r²SCAN gives Cu2O4Si (#122) (+0.8% biaxial strain in the (001) plane) an a-axis lattice constant of 7.095 Å, a density of 4.622 g/cm^3, an average nearest-neighbor distance of 1.719 Å, a shortest Si–X distance (X in the first shell) of 1.631 Å, a longest Si bond length in the first coordination shell of 1.631 Å and a lattice strain Δd/d_0 of the (001) planes of -1.564 %. rVV10 predicts that GdAuSTe (R-3m) has a magnetic moment of 1.74 μB/atom.